DFT results

1. ScZr$_{2}$Fe (space group #99), neutral $\mathrm{Vac_{Zr}}$ defect (14-fold site), cell size N$_{atoms}$ = 32: optB88-vdW average DOS within approximately ±0.4 eV of the Fermi level 1.059 states/eV per atom
2. SrAg$_{2}$Te$_{2}$ (space group #164): PBEsol (remark: without LO-TO splitting) highest optical phonon frequency at Γ 131 cm^-1